Task: estimate the HSE06 result for the N–Mg complex (N_O–Mg_Zr) in monoclinic zirconium dioxide (charge 0, spin 1/2, on the O site with 3 Zr at a mean 2.09 Å, about C1 symmetry, nucleus: Zr with 6 O at 2.05 to 2.31 Å and 1 N at 2.26 Å, 2.26 Å from the atom with the most spin).
Answer: ⁹¹Zr quadrupole coupling constant CQ -30.0 MHz, ηQ 0.58, Voronoi spin population of the atom -0.004 electrons, Ns↑ − Ns↓ in the atom's PAW sphere -0.002 electrons, spin-up minus spin-down p occupation in the atom's PAW sphere -0.001 electrons and d contribution to the site's PAW-sphere spin magnetisation -0.005 electrons